Formula & Space group & Theory & Result \\
\hline
AgGaSTe & R3m, rhombohedral & DFT (PBEsol) & density of states within about 0.2 eV of the Fermi level 0.384 states/eV per atom; mean Fermi velocity 5.979 10⁵ m/s \\
TaCrAlC & P-3m1 & rSCAN & density of states within about 0.2 eV of the Fermi level 0.408 states/eV per atom \\
Zr$_{2}$Rh$_{4}$AlPb & R$\bar{3}$m, rhombohedral & TPSS & density of states within about 0.2 eV of the Fermi level 0.606 states/eV per atom \\
In$_{2}$O$_{2}$Te & I4/mmm, tetragonal & rSCAN & density of states within about 0.2 eV of the Fermi level 0.179 states/eV per atom \\